With ωB97M-V//r2SCAN+rVV10, we obtain for the etch step *GaF2 + HF(g) → *GaF2-F + H (on 1 N) (HF splitting its H-F bond) on F-covered GaN(0001) having three F atoms for each four uppermost Ga (simulation cell with a 1.05 nm² cross-section parallel to the surface) (remark: not checked against measurements; the polar slab has an unscreened field) an E_ads before reaction (negative = bound) of -1.16 eV. Calculations on La on Hf's site next to a vacancy of O in HfO2 (Pca21) (charge 0, spin 1/2, on the O site with 3 Hf at a mean 2.10 Å, about C1 symmetry, nucleus: Hf with 7 O at 2.02 to 2.26 Å, 3.5 Å from the atom with the most spin) with PBEsol on HSE06 geometries (remark: hardly checked against measurements for such a metal; the electron may be partly the host's own; the orbital term is left out, and may be large; the isotropic part lacks core polarization) yield a Hf-177 isotropic HFCC of 26.0 MHz and a ¹⁷⁷Hf anisotropic hyperfine parameter b (A∥ = a + 2b) of 0.78 MHz. With PBEsol on HSE06 geometries, we obtain for Ag substituting for Si (Ag_{Si}) in α-quartz SiO2 (charge +1, spin 1, about C1 symmetry, nucleus: Ag with 4 O at 1.89 to 2.23 Å, part of the defect, 2.23 Å from the atom with the most spin) (remark: a lower, rearranged state exists; may be spin-contaminated) a spin density integrated over the atom's Voronoi cell of 0.126 electrons. With HISS, we obtain for the Mg–vacancy pair (Mg_{C}–Va_{C}) in diamond (C) (spin magnetic moments of 2 and 1 μB in charge states -2 and -3, respectively) (remark: an unsure charge correction; such values missed their lab check) a PL FWHM (0 K, electron capture, initial charge -2) of 0.27 eV and a full width at half maximum of the emission band at 0 K for hole capture at charge -3 of 0.13 eV.